Calculated properties

| Crystal | System | Functional | Remark | Core-level Ni 2p3/2 binding-energy shift (relative to the substrate's own line) [eV] |
|---|---|---|---|---|
| bare (010) surface of NiSi (space group Pnma, b < a and b < c) | surface Ni atom (bonded to 4 Si, and to Cl and W of the adsorbate; 0.3 Å above the adsorbate-free surface's top heavy atom) beside reacted WCl5 (split into Cl4W (on Ni and Si) and Cl (on Si)), surface coverage 0.89 nm⁻² | RPBE ΔSCF on r²SCAN+rVV10 geometries | its lab check passed, but had no case like this; the thin slab distorts; the surface is metastable, as it has a lower form; other products may be lower | -0.70 |